ordered Si₀.₇₅Ge₀.₂₅ [C2/m] was studied in r²SCAN, where its E_form equals 0.02 eV atom⁻¹.

Within PBEsol, Be₂Se₃TeZn₂ [Pm] is found to have a calculated electronic band gap of 1.39 eV.